{"compound": "an O vacancy near the interface of amorphous HfO2 on amorphous InGaZnO4", "system": "6.4 Å into the amorphous InGaZnO4 from interface 1, at a site bonded to 1 Ga + 2 In + 1 Zn", "method": "HSE06 hybrid DFT", "remark": "one site in one model; the defect moves or rebonds away from this site", "net spin polarization N↑ − N↓ in charge state +2 [μ_B]": 0.00, "smallest Ga-Zn spacing across the vacancy for defect charge +2 [Å]": 3.12}
{"compound": "V_O defect in the interface region of a-SiO2 on a-InGaZnO4, interface model 2", "system": "d = 3.4 Å from interface 2 into a-InGaZnO4, first shell 1 Ga / 1 In / 1 Zn", "method": "HSE06 hybrid DFT", "remark": "one site in one model", "net spin polarization N↑ − N↓ in charge state +1 [μ_B]": 1, "smallest Ga-Zn spacing across the vacancy for defect charge +1 [Å]": 3.53, "peak single-atom spin from Hirshfeld population analysis, on In, in the +1 charge state [μ_B]": 0.48}
{"compound": "vacancy of W in free-standing monolayer WSe2 (2H) under 2% biaxial compression", "method": "HSE06 hybrid DFT", "remark": "the spin is unsure; such sites, shapes and spins missed their lab check", "net magnetic moment from spin at q = +1 [μ_B]": 3, "net magnetic moment from spin at q = 0 [μ_B]": 2, "net magnetic moment from spin at q = -1 [μ_B]": 5, "net magnetic moment from spin at q = -2 [μ_B]": 2}
{"compound": "O on N's site beside a vacancy of N in free-standing monolayer h-BN", "method": "HSE06 hybrid DFT", "remark": "such sites, shapes and spins missed their lab check", "net magnetic moment from spin at q = 0 [μ_B]": 0.0, "dNN(O–B), q = 0 [Å]": 1.36, "net atomic charge of O from Bader analysis, charge state 0 [e]": -1.63, "net magnetic moment from spin at q = -1 [μ_B]": 1, "dNN(O–B), q = -1 [Å]": 1.37, "net atomic charge of O from Bader analysis, charge state -1 [e]": -1.63}